Q: What does LDA give for Pt₃Rh [Pm3̄m]?
A: The N(E) within ~0.2 eV of EF is 1.744 states/eV per atom and the mean Fermi velocity ⟨vF⟩ is 3.305 10⁵ m/s.

Q: What does r²SCAN give for Pt2NiRu5 [I4/mmm]?
A: The N(E) within ~0.2 eV of EF is 1.194 states/eV per atom.

Q: What does GFN1-xTB (tight binding) give for TiS [P-6m2] (+1.5% shear strain between [1-100] and [0001])?
A: The N(E) within ~0.2 eV of EF is 2.173 states/eV per atom, the mean Fermi velocity ⟨vF⟩ is 0.590 10⁵ m/s, the E_strain is 0.579 meV per atom and the shearing stress (τ) is 0.705 GPa.

Q: What does WC give for Co₂HfSi₂ [I4/mmm]?
A: The N(E) within ~0.2 eV of EF is 0.509 states/eV per atom.

Task: estimate the PBEsol+SOC result for MgTiAu₂ [P6₃/mmc].
Answer: N(E) within ~0.2 eV of EF 0.596 states/eV per atom

Q: What does r²SCAN give for NiAu2Ga [Pmmm]?
A: The N(E) within ~0.2 eV of EF is 0.555 states/eV per atom and the mean Fermi velocity ⟨vF⟩ is 5.439 10⁵ m/s.

Task: estimate the LDA result for Ga₄BP₄Sb [R3m] (pressure: 12 GPa).
Answer: N(E) within ~0.2 eV of EF 0.118 states/eV per atom

Q: What does HSE06 give for ZrPtCuAl [F-43m]?
A: The N(E) within ~0.2 eV of EF is 0.199 states/eV per atom, the mean Fermi velocity ⟨vF⟩ is 4.120 10⁵ m/s, the Hill-averaged shear modulus GH is 36.45 GPa, the Hill-averaged Young's modulus is 101.8 GPa, the elastic constant C11 is 196.6 GPa and the elastic constant C12 is 148.3 GPa.